Computed values

Sn_Si in the film at the a-Ti0.62Si0.38/Si interface (sample 1, site 10, neighbors: 8 Ti, 1 Si); PET-MAD (a learned potential, unrelaxed); segregation energy from the bulk: -0.185 eV
substitutional B on Si site 4 (1 Ni, 2 Ge and 2 Si neighbors) in plane 2 of the amorphous Ni0.50(Si,Ge)0.50/Si0.5Ge0.5 interface (sample 4); r²SCAN (VASP, relaxed); segregation energy from the bulk: 0.105 eV; shift of the electron barrier: 0.214 eV; volume added by the dopant: -12.0 Å³
S_Si at the a-Ti0.50Si0.50/Si contact (plane 4, site 6, 4 Si neighbours, wide sample 8); HSE06 (VASP, unrelaxed); segregation energy from the bulk: -0.745 eV; shift of the electron barrier: -0.538 eV
Sb for Si in plane 1 (site 1, with 4 Si as neighbours) at a contact of amorphous Ti0.50Si0.50 on Si, sample 21; PET-MAD (a learned potential, unrelaxed); segregation energy from the bulk: -0.113 eV